Computed values

CrPd4Au4 (I4/mmm), neutral B interstitial, 27-atom cell, from the pure elements by r2SCAN-L (remark: not the ground state; doubtful: it includes the strain energy of another functional's geometry) -> E_form 0.34 eV
Mn4GeS8 (R-3m, No. 166) by r²SCAN -> electronic DOS in a window of about ±0.4 eV centered on the Fermi energy 0.319 states/eV per atom, spin polarization around the Fermi energy 85.47 %, largest on-site spin moment 4.163 Bohr magnetons
AgPt3La2Si4 (P-4m2, No. 115), neutral Si vacancy (V_Si) (site 1 of 3), 40-site supercell, all Δμ = 0 relative to the elemental phases by r²SCAN -> E_form 1.78 eV
Sc5ZrSb6 (C2/m), (010) surface, 12.3 Å film by r²SCAN -> specific surface energy 1.08 J m-2